Simulation summary

amorphous InGaZn4O7 capped with amorphous HfO2, Zn atom (bonded to 4 O at 1.90 to 2.04 Å; 2.5 Å from the defect's centre; 2.0 Å into the amorphous InGaZn4O7 from the interface) at an O vacancy with added 2 H (charge +2; 0.1 Å into the amorphous InGaZn4O7 from the interface) in a stack | HSE06 hybrid DFT (remark: one small model of the interface; includes a wider rearrangement of the stack) | intrinsic-atomic-orbital (IAO) charge of Zn (ground state) 1.49 e
H_i in low-density a-InGaZnO4 (ρ = 5.24 g/cm³) | HSE06 hybrid DFT (remark: a learned potential made the glass; not checked against measurements; in r2SCAN it would probably ionise first at some sites; a larger cell would probably lower r2SCAN's barrier at some sites) | standard deviation over sites of the lowest single-hop barrier (charge -1, from H on metal to a hydroxyl) 0.44 eV
Si–N bond cleavage by aqueous OH⁻ in the silicon nitride cluster model Si(NH2)3-NHSiH3, 3 additional explicit water molecules, 1 M etchant, associative mechanism | DLPNO-CCSD(T)/CBS//B3LYP-D4 plus ωB97M-V/SMD solvation (remark: this method missed its lab check) | Gibbs energy of the reactant complex relative to the separated reactants (25 °C) 30.9 kJ/mol | Gibbs energy of the first transition state relative to the separated reactants (Si-O forms, 25 °C) 67.8 kJ/mol | Gibbs energy of the first intermediate relative to the separated reactants (adduct, 25 °C) 41.3 kJ/mol | Gibbs energy of the second transition state relative to the separated reactants (H transfer, 25 °C) 69.2 kJ/mol | Gibbs energy of the second intermediate relative to the separated reactants (adduct, 25 °C) 67.0 kJ/mol | Gibbs energy of the product complex relative to the separated reactants (25 °C) -10.7 kJ/mol
gas-phase reaction TaH2 → TaH + H | a collision-limit estimate on ωB97M(2)//PBE0-D3(BJ) (remark: not checked against measurements; spin-orbit coupling is treated only roughly; a ground state's spin is unsure) | log10 of an upper bound on the high-pressure rate constant in s⁻¹ (200 °C) -18.2 | log10 of an upper bound on the high-pressure rate constant in s⁻¹ (300 °C) -12.4 | log10 of an upper bound on the high-pressure rate constant in s⁻¹ (400 °C) -8.3
amorphous Ga-Zn oxide (Ga:Zn = 1:2), O atom (bonded to 1 Ga and 2 Zn at 1.82 to 1.92 Å), defect-free, quenched sample 2 | r2SCAN with semicore states (remark: such values missed their lab check; a learned potential made the glass; the sign means little, as η is near 1) | quadrupole coupling C_Q of ¹⁷O 5.55 MHz
bare α-Al2O3(0001), surface Al atom (bonded to 5 O; 0.7 Å below the adsorbate-free surface's top heavy atom) beside reacted SiF2 (split into Si (on O) and 2 × F (on Al)), coverage 0.73 per nm² | r2SCAN+rVV10 (remark: other products may be lower) | shortest bond length Al-O 1.71 Å | longest bond length Al-O 2.12 Å
dipolar dissociation (DD) channel e⁻ + PHCl → Cl⁻ + [PH]⁺ + e⁻ (gas phase) | B2GP-PLYP-D3(BJ)//ωB97X-D3(BJ) (remark: not checked against measurements) | thermochemical threshold energy at 0 K 9.79 eV
amorphous ternary oxide containing indium and gallium in a mole ratio of 1 to 1, Ga atom (bonded to 5 O; 2.70 Å from the defect) at interstitial H (charge -1; as a hydroxyl; nearest metals Ga at 2.4 Å, Ga at 2.5 Å, In at 2.7 Å, In at 2.7 Å and Ga at 2.7 Å) | LAK on r2SCAN geometries (remark: such values missed their lab check; a learned potential made the glass; metals trap two of the electrons, and in HSE06 such forms are almost never as stable as charge +1; includes a lasting rearrangement of the glass) | quadrupole coupling C_Q of ⁷¹Ga -15.0 MHz
strontium–zirconium neutral-atom pair in isolation, lowest electronic state found, relative to the separated-atom limit | scalar-relativistic Hartree-Fock (remark: not checked against measurements) | interaction energy (2.2 Å apart) 3.272 eV | interaction energy (2.4 Å apart) 1.800 eV | interaction energy (2.6 Å apart) 0.928 eV
gaseous P(tBu)⁻, doublet, anion of: (tert-butyl)phosphorus | ωB97X-D3(BJ) | zero-point energy 3.274 eV
(31-44) twin boundary in WC-type TaN | DFT (PBEsol) (remark: not checked against measurements; a lower structure may exist) | grain boundary energy 3.316 J/m²
SiOCH, modeled as methylated amorphous SiO2 with 2.8 Si-CH3 and 1.4 OH per nm², reaction AcOH → OAc* + H* (by O-H scission, opening one of the surface's Si-O bonds; AcOH = acetic acid), A = 1.45 nm² per cell | r2SCAN+rVV10 (remark: one patch of a glass that a learned potential made; the slab may have a lower form) | length of the new H-O bond in the product 0.96 Å | length of the new O-Si bond in the product 1.64 Å
LaRh3Si2 (space group P6/mmm) | HSE06 hybrid DFT (remark: not checked against measurements; the lattice has imaginary phonons at 295 K in one or more functionals) | product ρλ of resistivity and mean free path (constant mean free path, along a) 45.9 ×10⁻¹⁶ Ω m² | product ρλ of resistivity and mean free path (constant mean free path, along c) 8.75 ×10⁻¹⁶ Ω m² | product ρλ of resistivity and mean free path (constant mean free path, averaged over directions) 19.0 ×10⁻¹⁶ Ω m²
freestanding HfO2 membrane with (010) faces and 6 cation layers, derived from the monoclinic P21/c polymorph, NH3 coverage of 2 per 26 Å² on each side | r2SCAN+rVV10 (remark: the same calculation in HSE06 missed its lab check; sensitive to the arrangement of H; the k-mesh can miss a band edge) | ionisation energy (from the bulk band edge, mean of both faces) 4.71 eV
reaction H2O* → OH* + H* on Ru/Si-terminated CsCl-type RuSi(110) | RPBE//rev-vdW-DF2 (remark: not checked against measurements) | reaction energy (each species adsorbed separately) -0.17 eV
P42/nmc tetragonal Hf0.5Zr0.5O2, Co on 9.38% of cation sites, compensating O vacancies on 4.69% of O sites, relaxed lattice parameters and positions (zero stress), one Zr15Hf14Co3O61 SQS, no configurational averaging | r2SCAN+rVV10 (remark: not checked against measurements; the tetragonal cell is distorted, and is tetragonal only on average) | Hill bulk modulus 179 GPa | Hill shear modulus 71 GPa
CHNH2* dissociation into NH2* and CH* on Mo(321) | harmonic transition-state theory on optB88-vdW//rev-vdW-DF2 (remark: the same calculation in rev-vdW-DF2 missed its lab check on barriers) | log10 of the forward rate constant in s⁻¹ (200 °C) 7.6 | log10 of the forward rate constant in s⁻¹ (300 °C) 8.6 | log10 of the forward rate constant in s⁻¹ (400 °C) 9.3 | log10 of the backward rate constant in s⁻¹ (300 °C, per site at unit coverages) -6.9
gas-phase dissociative ionization e⁻ + AcOtBu → CH3C(O)OC(CH3)2 + CH3⁺ + 2 e⁻, parent molecule: tert-butyl acetate | ωB97M-V//ωB97X-D3(BJ) | thermochemical threshold energy at 0 K 13.48 eV
gaseous HfCp2Me2, name: bis(cyclopentadienyl)dimethylhafnium | r2SCAN-D4//ωB97X-D3(BJ) (remark: not checked against measurements; more diffuse functions might bind the anion more; the ion is at best metastable) | adiabatic electron affinity 0.00 eV | anion vertical detachment energy 0.27 eV
fluorine incorporated in place of oxygen in an amorphous oxide of In, Ga and Zn in the atomic ratio 5:1:6, host O site with Zn/In/Zn/In neighbours originally at 1.99/2.05/2.12/2.31 Å | HSE06 hybrid DFT (remark: a learned potential made the glass; not checked against measurements; one site in one model; in a larger cell the conduction band may take its electrons; includes a lasting rearrangement of the glass) | transition level below conduction band (+1/-1) -1.23 eV
O out-diffusion at the Si-terminated tetragonal WSi2(112) surface, oxygen overlayer of 9.7 atoms/nm² (8 per cell), most loosely bound atom migrating from its most stable interstitial site in the top 2.15 Å to its most stable adsorption site, others left adsorbed | rev-vdW-DF2 + harmonic transition-state theory (remark: not checked against measurements; the layer reconstructs the surface, and other reconstructions may be lower; metastable, as a structure with another adatom moved lies lower) | log10 of the rate constant in s⁻¹ (200 °C) 11.6 | log10 of the rate constant in s⁻¹ (300 °C) 11.8 | log10 of the rate constant in s⁻¹ (400 °C) 12.0
gas-phase electron-impact dissociative ionization Lu(OH)3 + e⁻ → OH⁺ + Lu(OH)2 + 2e⁻ | B2GP-PLYP-D3(BJ)//ωB97X-D3(BJ) (remark: not checked against measurements) | thermochemical threshold energy at 0 K 18.05 eV
wurtzite AlN with Mg on 4.17% of the cation sites and Ti on 4.17% of the cation sites, stress-free, one quasi-random Al44Mg2Ti2N48 cell, uniform polarization reversal through the layered hexagonal structure | DFT (PBEsol) (remark: the same calculation in r2SCAN+rVV10 missed its lab check; real films switch at far lower fields) | intrinsic coercive field from the path's steepest slope (forward) 23.3 MV/cm | intrinsic coercive field from the path's steepest slope (backward) 23.0 MV/cm
polar orthorhombic HfO2 (space group 29) with cation-site Mg at 3.12% and compensating O vacancies on 1.56% of the O sublattice, uniform switching with polar-spacer interchange, (001) film, ε_biax = -2%, one quasirandom Hf31MgO63 cell | r2SCAN+rVV10 (remark: not checked against measurements) | switching barrier 83.7 meV per formula unit | energy of the reversed state relative to the start, with the dopants left in place 24.6 meV per formula unit | spontaneous polarization (half the charge switched along c) 57.0 μC/cm²